Computed values

WC predicts that CdZnSe2 (P3m1) (+0.5% biaxial strain in the (0001) plane) has a strain energy of 0.390 meV per atom and a direction-averaged in-plane stress σip (positive for tension) of 0.472 GPa.
GFN1-xTB (tight binding) gives gallium nitride (-0.75% equibiaxial strain in (0001)) a strain energy of 0.992 meV per atom and a direction-averaged in-plane stress σip (positive for tension) of -1.651 GPa.